crystal, symmetry, theory, remark, ΔE_f [eV/atom]
InGaSe2, R-3m, r²SCAN, -, -0.47
rhombohedral MgCd3Zn3Te7, "R3m, no. 160", PET-OMat-S (machine-learned potential), -, -0.51
WMo7, I4/mmm, PET-OMat-S (machine-learned potential), -, 0.00
cubic FeGa, "Pm-3m, no. 221", RPA@PBEsol, doubtful: it includes the strain energy of another functional's geometry, -0.08
Ni5Al, Cmmm, HSE06, doubtful, -0.32
Ba3Y2S6, I4/mmm, vdW-DF2, -, -2.47
stannite Cu2CdSiTe4, I-42m, PBEsol+D3(BJ), -, -0.06
hexagonal Sc3Pb, "P63/mmc, no. 194", PBEsol, -, -0.32
tetragonal Nb2WAu2, "I4/mmm, no. 139", LAK, -, -0.07
monoclinic WMo2STe3Se2, "Cm, no. 8", r²SCAN+rVV10, -, -0.51
tetragonal Ti4AlAg3, "I4/mmm, no. 139", PET-OMAD-S (machine-learned potential), -, -0.05
hexagonal CaZnOSe, "P63mc, no. 186", PBEsol, -, -1.83
tetragonal SrAuPdSi2, "I-4m2, no. 119", TM, -, -0.62
tetragonal MgCd2Zn2Se5, "I-4m2, no. 119", optB88-vdW, doubtful: it includes the strain energy of another functional's geometry, -0.78
tetragonal Mg4ZnSn, "P4/mmm, no. 123", rMS-RPBEl, -, -0.05
hexagonal CdHfZn4, "P6/mmm, no. 191", r²SCAN+D3(BJ)-ATM, -, -0.17